DFT results

Q: What does derived from diffusion Monte Carlo on cohesion (with LDA's fixed nodes) and from the RPA on formation and cohesion (on r2SCAN's orbitals) give for MgBe2Te3 (space group Cmc21)?
A: The RPA underestimation of the cohesive energy is 0.17 eV atom⁻¹.

Q: What does r²SCAN give for a (11-22)-oriented surface of hexagonal N1 Si3 V5 (space group P63/mcm)?
A: The γ_surf is 2.3 J/m^2.

Task: estimate the r²SCAN result for orthorhombic Bi3 Ir1 O7 (space group Cmcm) (remark: the magnetic order is undecided).
Answer: net magnetization 0.1 Bohr magnetons per atom

Task: estimate the r²SCAN result for trigonal Mg2 N2 Sr1 (space group P-3m1).
Answer: net magnetization 0.0 Bohr magnetons per atom

Q: What does PBEsol give for orthorhombic Fe2 Hf3 Si3 (space group Cmcm)?
A: The bulk modulus K is 185 GPa.

Q: What does r2SCAN+U give for orthorhombic Co1 O6 Pt3 (space group Cmmm)?
A: The formation enthalpy is -0.9 eV atom⁻¹.

Q: What does r²SCAN give for monoclinic Mn2 N6 Sr5 (space group C2/c)?
A: The highest magnetic moment on any atom is 1.83 μB, the spontaneous magnetization is 0.00 T and the energy by which FM order is favored over the best competing order is -3 meV per magnetic atom.

Task: estimate the HSE06 result for rhombohedral In1 Sn1 Te1 (space group R-3m).
Answer: theoretical E_g 0.3 eV

Task: estimate the r²SCAN result for orthorhombic Si1 Ta1 W1 (space group Pnma).
Answer: formation enthalpy -0.4 eV atom⁻¹

Q: What does the RPA on the volume (on r2SCAN's orbitals) give for rock-salt ThC (space group Fm-3m)?
A: The RPA equilibrium volume is 19.33 Å³ per atom.

Task: estimate the r²SCAN result for C-type scandium(III) oxide.
Answer: shear modulus 86.8 GPa and tensile modulus 225 GPa
Experimentally, it has a shear modulus of 90 GPa (cubic, 293 K) and a Young's modulus of 241.24 GPa (ceramic, transparent, low porosity).

Task: estimate the r²SCAN result for VW3 (space group Fm-3m).
Answer: volume 15 Å³ per atom

Q: What does r2SCANh give for triclinic Ga7 In1 O12 (space group P-1)?
A: The formation enthalpy is -2.1 eV atom⁻¹.

Q: What does r²SCAN give for Al2Se2S (space group Imm2)?
A: The bulk modulus K is 32 GPa.

Task: estimate the HSE06 result for RbNaZrS3 (space group C2/c).
Answer: theoretical smallest valence-to-conduction band separation at the same k-point 2.97 eV

Q: What does r²SCAN give for orthorhombic Br2 Ge1 Sr3 (space group Immm)?
A: The ρ_calc is 4.02 g/cc, the ΔE vs. competing phases is -3 meV per atom and the energy of cohesion is 3.54 eV atom⁻¹.